r²SCAN + SOC gives electron carriers in La3Au3Sb4 (lanthanum gold antimonide) (space group I-43d) (remark: The undoped crystal's own electrons and holes change the coefficient by 10 μV/K or more up to 10¹⁸ per cm³ at 600 K and up to 10¹⁹ at 900 K, and the second set's often at heavier doping and lower temperature too. Those values hang on the gap, and on giving electrons and holes the same relaxation time. r2SCAN usually makes a gap too narrow. HSE06 gives these bands a gap of 0.77 eV) a 900 K Seebeck coefficient when doped to 1e+18 carriers per cubic centimeter of -304 μV/K, a 900 K Seebeck coefficient when doped to 1e+19 carriers per cubic centimeter of -394 μV/K, a 900 K Seebeck coefficient when doped to 1e+20 carriers per cubic centimeter of -259 μV/K and a 900 K Seebeck coefficient when doped to 1e+21 carriers per cubic centimeter of -96 μV/K.
HSE06 + SOC gives holes in InGaTe3 (indium gallium telluride) (space group Cc) a 900 K Seebeck coefficient when doped to 1e+18 carriers per cubic centimeter of 578 μV/K, a 900 K Seebeck coefficient when doped to 1e+19 carriers per cubic centimeter of 388 μV/K, a 900 K Seebeck coefficient when doped to 1e+20 carriers per cubic centimeter of 212 μV/K and a 900 K Seebeck coefficient when doped to 1e+21 carriers per cubic centimeter of 84 μV/K.